Simulation summary

According to PBEsol ΔSCF on r2SCAN+rVV10 geometries, a surface Ta atom (bonded to 10 Ta, and to F of the adsorbate; 0.1 Å above the adsorbate-free surface's top heavy atom; one of 4 alike) beside reacted XeF2 (split into Xe (with no bond to the surface) and 2 × F (on Ta)) on bare Ta(110) surface (adsorption density 0.81 nm⁻²) (remark: its lab check passed, but had no case like this; other products may be lower) has a core-level Ta 4f7/2 binding energy (from the Fermi level, calibrated to one measured line) of 22.17 eV and a core-level Ta 4f7/2 binding-energy shift (relative to the substrate's own line) of 0.61 eV.